Computed values

Crystal	System	Functional	Theoretical thin-slab band gap with surface states for the starting surface [eV]	pre-reaction HOMO level of the slab relative to E_vac [eV]	E_LUMO of the slab vs. vacuum (before the step) [eV]	Theoretical electronic gap of the thin slab model with its surface states following the reaction and release of any volatile product [eV]	Highest occupied level of the slab relative to the vacuum level after the reaction and removal of any gaseous product [eV]	Lowest unoccupied eigenvalue of the final-state slab (E_vac = 0, any gas-phase product removed) [eV]
hydroxylated α-cristobalite SiO2(101) (single silanols, 4.9 OH/nm²)	reaction Ge-O-H* + Zr(NMe2)4 → Ge-O-Zr(NMe2)3* + HNMe2 (next cycle's ligand exchange; following O-H* + GeCl4 → O-GeCl3* + HCl and then O-GeCl3* + H2O → O-GeCl2(OH)* + HCl and then O-GeCl2(OH)* + H2O → O-GeCl(OH)2* + HCl and then O-GeCl(OH)2* + H2O → O-Ge(OH)3* + HCl; the grafted Ge is bonded to one O of the surface), 1.63 nm² cell	HSE06-D3(BJ)//r2SCAN+rVV10	7.57	-9.01	-1.44	4.50	-5.68	-1.18